Calculated properties

When BaLa₂O₄ (Cmcm) is calculated with DFT (r2SCAN), the EFG tensor eigenvalue V_zz for Ba is 7.85 ×10²¹ V/m², the electric field gradient asymmetry η at the barium nucleus is 0.56, the magnitude of the Ba quadrupole coupling constant is 44.8 MHz, the highest-frequency Ba NQR line is 23.5 MHz, the EFG tensor eigenvalue V_zz for La is 13.8 ×10²¹ V/m² and the electric field gradient asymmetry η at the lanthanum nucleus is 0.97.

When Ba2CaPo3 (P-3m1) is calculated with r²SCAN+rVV10, the in-plane (ab) electron effective mass is 0.37 mₑ and the c-axis electron effective mass is 0.36 mₑ.